DFT results

* melt-quenched amorphous InGaZnO4 (quench rate 270 K/ps), O atom (bonded to 2 In and 1 Ga; 3.05 Å from the defect) at interstitial H (charge -1; as a hydroxyl; nearest metals In at 2.7 Å, In at 2.8 Å, Ga at 3.2 Å, In at 3.5 Å and Zn at 3.5 Å): r2SCAN (remark: not checked against measurements; a learned potential made the glass; it may ionize in a larger cell; metals trap two of the electrons, and in HSE06 such forms are almost never as stable as charge +1; without the cell's charged background, about 0.2 eV higher per unit of positive charge; with the core hole its sign may differ) initial-state O 1s core-level binding energy shift relative to the O average in the defect-free film -0.02 eV, initial-state ΔBE(O 1s) vs. the same atom without the defect 0.03 eV